According to r2SCAN+rVV10//rev-vdW-DF2, the conversion of one adsorbed Si2H6 to 2 adsorbed SiH3 species on the molybdenum (110) surface precovered by N(CH3)2 at an areal density of 4.5 per nm² (simulation cell of 1.12 nm² in the surface plane) (remark: the same calculation in rev-vdW-DF2 missed its lab check on clean surfaces' barriers; the layer rearranges into a higher form than its reference, and a lower one may exist; only an estimate, as no saddle converged) has a reverse barrier height, Eb,rev, from products at infinite separation on the surface of 3.99 eV.
At the r2SCAN+rVV10//rev-vdW-DF2 level, NH2 dissociation to NH + H on Ru(0001) with 5.9 preadsorbed NH per nm² (simulation cell of 1.02 nm² in the surface plane) (remark: the same calculation in rev-vdW-DF2 missed its lab check on clean surfaces' barriers; counts from the reactant's rearranged layer) shows a reverse barrier height, Eb,rev, from products at infinite separation on the surface of 1.25 eV and a change in transition-state energy from the clean surface, with both energies relative to the gas of 0.50 eV.
At the optB88-vdW//rev-vdW-DF2 level, the conversion of surface-bound Si2H6 to surface-bound SiH3SiH2 and one H adatom on Ir(111) with acac preadsorbed at an areal density of 3.1 nm⁻² (1.61 nm² cell, acac: acetylacetonate) (remark: the same calculation in rev-vdW-DF2 missed its lab check on clean surfaces' barriers; the layer rearranges into a lower form than its reference; the layer rearranges into a higher form than its reference, and a lower one may exist; the layer has a lower arrangement that the search missed; the barrier may be too high, as the path starts above the reactants' lowest state; the search may have missed a lower arrangement of the layer; the saddle is mainly another motion than the bond's breaking) shows a reverse barrier height, Eb,rev, from products at infinite separation on the surface of 1.79 eV.
At the optB88-vdW//rev-vdW-DF2 level, the decomposition of H2O* to OH* + H* over silicon-terminated tetragonal MoSi2(112) with preadsorbed oxygen (12.1 atoms/nm²) (simulation cell of 1.24 nm² in the surface plane) (remark: the same calculation in rev-vdW-DF2 missed its lab check on clean surfaces' barriers; the surface itself rearranges; the layer rearranges into a higher form than its reference, and a lower one may exist; the layer has a lower arrangement that the search missed; may include a further rebuilding of the surface) shows a reverse barrier height, Eb,rev, from products at infinite separation on the surface of 1.54 eV.
At the optB88-vdW//rev-vdW-DF2 level, the reaction Al(CH3)3* → Al(CH3)2* + CH3* on Al-terminated θ-CuAl2(001) precovered with 21.9 Cu per nm² (1.46 nm² cell) (remark: the same calculation in rev-vdW-DF2 missed its lab check on clean surfaces' barriers; the surface itself rearranges; the layer rearranges into a lower form than its reference; an adsorbed state may be short-lived; the layer has a lower arrangement that the search missed; the barrier may be too high, as the path starts above the reactants' lowest state; counts from the reactant's rearranged layer; the top may be too high, as its layer is in a higher form than the reactant's; the layer is metastable; the products may have a lower form, or attract; the top lies below the separated reactants or products) shows a reverse barrier height, Eb,rev, from products at infinite separation on the surface of -0.19 eV.
According to rev-vdW-DF2, the reaction OH* → H* + O* on Al-terminated RuAl(100) precovered with 20.5 O per nm² (simulation cell of 1.07 nm² in the surface plane) (remark: this method missed its lab check on clean surfaces' barriers; the surface itself rearranges; an adsorbed state may be short-lived; the layer has a lower arrangement that the search missed; the barrier may be too high, as the path starts above the reactants' lowest state; the saddle has no imaginary mode on a rigid slab; may include a further rebuilding of the surface) has a reverse barrier height, Eb,rev, from products at infinite separation on the surface of 2.16 eV.
According to optB88-vdW//rev-vdW-DF2, the reaction Si2Cl6* → SiCl2SiCl3* + Cl* on Si-terminated CoSi2(111) precovered with 2.7 Co per nm² (1.12 nm² cell) (remark: the same calculation in rev-vdW-DF2 missed its lab check on clean surfaces' barriers; an adsorbate has partly split; DFT didn't follow the whole path; the saddle is mainly another motion than the bond's breaking) has a reverse barrier height, Eb,rev, from products at infinite separation on the surface of 1.66 eV.
According to r2SCAN+rVV10//rev-vdW-DF2, the reaction SiH4* + Cl* → SiH3* + HCl* on Si-terminated C54-TiSi2(111) precovered with 10.3 Cl per nm² (simulation cell of 1.36 nm² in the surface plane) (remark: the same calculation in rev-vdW-DF2 missed its lab check on clean surfaces' barriers; the surface itself rearranges; the layer rearranges into a lower form than its reference; an adsorbed state may be short-lived; the layer has a lower arrangement that the search missed; the layer rearranges into a higher form than its reference, and a lower one may exist; may include a further rebuilding of the surface; a lower path may have been missed; only an estimate, as no saddle converged) has a reverse barrier height, Eb,rev, from products at infinite separation on the surface of 1.54 eV.
At the RPBE//rev-vdW-DF2 level, the reaction Rh(C2H4)2(acac)* → Rh(CH3C(O)CHC(CH2)O)(C2H4)2* + H* on Rh(111) precovered with 23.5 B per nm² (1.57 nm² cell, acac: acetylacetonate) (remark: the surface itself rearranges; the layer rearranges into a lower form than its reference; the layer has a lower arrangement that the search missed; the search may have missed a lower arrangement of the layer) shows a reverse barrier height, Eb,rev, from products at infinite separation on the surface of 2.80 eV.
According to rev-vdW-DF2, the formation of CH* and O* from HCO* on the Co/Si-terminated CoSi(100) slab at an initial coverage of 13.7 Si* per nm² (simulation cell of 1.17 nm² in the surface plane) (remark: this method missed its lab check on clean surfaces' barriers; the barrier may be far too high, as the path may not begin at the reactant's lowest pose) has a reverse barrier height, Eb,rev, from products at infinite separation on the surface of 2.52 eV.
According to rev-vdW-DF2, the reaction Ni(CH2CHCH2)(Cp)* → Ni(cyclo[CCHCHCHCH])(CH2CHCH2)* + H* on Al/Ni-terminated NiAl(110) precovered with 3.2 I per nm² (simulation cell of 0.94 nm² in the surface plane) (remark: this method missed its lab check on clean surfaces' barriers; the layer rearranges into a higher form than its reference, and a lower one may exist) has a reverse barrier height, Eb,rev, from products at infinite separation on the surface of 1.41 eV.